First-principles data

| formula | symmetry | system | functional | remark | result |
|---|---|---|---|---|---|
| rock salt Al0.75Sc0.25N with Ti on 12.5% of the cation sites and compensating vacancies on 4.17% of the cation sites | - | stress-free, one quasi-random Al28Sc12Ti6N48 cell | r2SCAN+rVV10 | this method missed its lab check | energy relative to the wurtzite phase 32.4 meV per formula unit |
| gas-phase ion-pair formation e⁻ + GaHEt2 → GaHEt⁺ + C2H5⁻ + e⁻ | - | - | r2SCAN-D4//ωB97X-D3(BJ) | not checked against measurements | thermochemical threshold energy at 0 K 9.59 eV |
| the reaction CH2C* → CH2* + C* on Si-terminated ZrSi2(021) (axes c < a < b) | - | - | harmonic transition-state theory on r2SCAN+rVV10//rev-vdW-DF2 | the same calculation in rev-vdW-DF2 missed its lab check on barriers | log10 of the forward rate constant in s⁻¹ (200 °C) -1.5; log10 of the forward rate constant in s⁻¹ (300 °C) 1.0; log10 of the forward rate constant in s⁻¹ (400 °C) 2.8; log10 of the backward rate constant in s⁻¹ (300 °C, per site at unit coverages) -4.3 |
| gaseous MoO3 | - | name: molybdenum trioxide | ωB97M-V//ωB97X-D3(BJ) | - | change in the cation's energy on relaxing from the neutral's geometry -0.50 eV; change in the anion's energy on relaxing from the neutral's geometry -0.21 eV |
| the reaction 2 Ni(CH2CHCH2)Cp(g) + SiCl4(g) + 4 H2(g) → Ni2Si(s) + 2 CpH(g) + 2 CH3CHCH2(g) + 4 HCl(g) | - | - | optB88-vdW//rev-vdW-DF2 | this method missed its lab check, putting depositions too far uphill | electronic reaction energy -0.38 eV; reaction free energy with each gas at 1 bar (200 °C) -1.27 eV; reaction free energy with each gas at 1 bar (300 °C) -1.52 eV; reaction free energy with each gas at 1 bar (400 °C) -1.76 eV |
| hydroxylated α-cristobalite SiO₂(101) (4.9 OH/nm², single silanols) | - | etch step (*NH)(*O)2SiF + CH3F(g) → (*NH)(*O)SiF2 + *OCH3 (CH3F breaking the Si-O back bond; NH in place of one of the site's O neighbours), supercell cross-section 1.63 nm² | transition-state theory on RPBE//r2SCAN+rVV10 | r2SCAN+rVV10 missed its lab check on barriers | log10 of the rate of crossing the barrier in s⁻¹ (from the gas at 1 Torr, per free site, 25 °C) -59.0; log10 of the rate of crossing the barrier in s⁻¹ (from the gas at 1 Torr, per free site, 250 °C) -33.1; log10 of the rate of crossing the barrier in s⁻¹ (from the gas at 1 Torr, per free site, 600 °C) -19.1 |
| 180° DW on (112̄0) in wurtzite-type CuI | - | inversion domain boundary of armchair type, +3% equibiaxial strain ⊥ c | PBEsol | not checked against measurements | wall energy 42.4 mJ/m²; barrier for the whole wall to move one step 66.3 mJ/m²; change in polarization across the wall 50.2 μC/cm² |
| hydrogen interstitial (H_i) in a-In-Ga-Zn-O with In:Ga:Zn = 2:2:1 | - | H sitting 1.75 Å from the In it is bonded to, first O neighbour of H at 2.45 Å, defect in the -1 charge state | r²SCAN | a learned potential made the glass; this method's wavenumbers just missed their lab check | highest harmonic wavenumber of H 1688 cm-1; Bader charge of H -0.38 e |
| Co | P6₃/mmc, hexagonal | cleavage along a (0001) plane doped with Nb at Co sites, niobium sheet concentration 4.78/nm², equivalent to 1 in every 4 primitive planar cells, neutral supercell, split at an interlayer distance of 1.98 Å | PBEsol | not checked against measurements | relaxed work of separation (both faces together) 4.91 J/m² |
| gas-phase dissociative electron attachment e⁻ + Nb(O)Me3 → Nb(O)Me2 + CH3⁻ | - | - | CCSD(T)//ωB97X-D3(BJ) | not checked against measurements; some of this molecule's thresholds have a large triples correction | thermochemical threshold energy at 0 K 3.07 eV |
| the aqueous cleavage of the Si-O bond of Si(OH)2F-OSi(OH)3 (a cluster model of SiO2) by HF with H3PO4 | - | 3 further explicit waters, etchant at 1 mol/L, its parts already together, associative path | ωB97M-V/C-PCM//B3LYP-D4 | this method missed its lab check; the change with temperature is unreliable | log10 of the Eyring rate per bond in s⁻¹ (80 °C, 1 mol/L of preassociated etchant) 2.6; log10 of the Eyring rate per bond in s⁻¹ (160 °C, 1 mol/L of preassociated etchant) 2.1 |
| clean TiN(100) | - | reaction [C5H7O2]* + Mo(PhEt)2 → [C5H7O2]Mo(PhEt)* + PhEt (Mo(PhEt)2 = bis(ethylbenzene)molybdenum) at a full inhibitor layer of acetylacetone (enol) (bound by Hacac → C5H7O2* + ½ H2; 3.4 per nm²), less one molecule per cell,, simulation cell cross-section 1.78 nm² | r2SCAN+rVV10 | not checked against measurements; from a constrained structure, not a true saddle; its electronic state is in doubt | activation barrier (from the adsorbed state) 3.10 eV |